- Mo2RhNi (Pmmm), (110) face, 8.8-Å-thick slab: HISS (remark: doubtful: it includes the strain energy of another functional's geometry) surface energy 2.82 J/m2
- TaNb2WS8 (P-6m2), neutral vacancy on the sulfur sublattice (V_S) (site 3 of 4), supercell size: 48 atoms, reference: pure elements: r2SCAN+D3(BJ) defect formation energy 2.62 eV
- epsilon-Fe5Al8, iron-site chromium (Cr_Fe) (13-fold site), 1 in every 10 substituted: PBEsol (remark: doubtful) M_tot per cell 14.44 Bohr magnetons
- ordered Pb4Se1.5S1.5 (C2/m): PBEsol (remark: doubtful: the cell and its end members may not have kept one structure) energy relative to the composition-weighted average of Pb4S3 and Pb4Se3 in their R-3m forms 3.135 meV per atom
- Mo4GaS8 (F-43m), Se substituting for S (3-fold site), 3.12% Se: r2SCAN a-axis lattice constant 9.798 angstrom, mean distance between the dopant and its 3 nearest neighbours 2.456 angstrom, relative change in mean atomic volume 0.478 %
- Li2US3 (C2/m): r2SCAN highest spin moment of any atom 2.073 Bohr magnetons
- Ba3InO (Pm-3m): MACE-MPA-0 (machine-learned potential) polycrystalline shear modulus in the Voigt-Reuss-Hill approximation 18.65 GPa, E_VRH 46.75 GPa, C11 53.19 GPa, C12 20.77 GPa, C44 20.48 GPa, Voigt-Reuss-Hill Poisson ratio ν_VRH 0.253
- ordered Sr2Zn0.5Cd0.5Ge2OS6 (P-4): r2SCAN bulk modulus 47 GPa
- Pd5Sn7 (I4mm), tin-site indium (In_Sn) (site 2 of 3), 1 in every 21 substituted: r2SCAN a-axis lattice constant 8.718 angstrom, c lattice constant 6.638 angstrom, mean distance between the dopant and its 10 nearest neighbours 3.031 angstrom, relative change in mean atomic volume -0.355 %
- Ga2AlAsSe3 (Cm), aluminum-site mercury (Hg_Al), 1 in every 6 substituted: TM (remark: doubtful: the run may have ended in a false, metastable or unconverged electronic or spin state) theoretical maximum gap around the Fermi energy 0.645 eV
- SnGe10Si (P3m1), neutral silicon-on-tin antisite (Si_Sn), 48-site supercell: PBEsol theoretical energy gap between occupied and unoccupied states 0.000 eV
- AuAlClBr3, bromine-site selenium (Se_Br) (site 2 of 3) in a sheet, 1 in every 18 substituted: HSE06 (remark: doubtful) electron affinity χ 5.70 eV